Simulation summary

Formula, Symmetry, Case, Method, Remark, mh* (harmonic average over directions) [mₑ]
CClN, "Pmmn, orthorhombic", at 1.5 GPa, TASK, doubtful, 3.746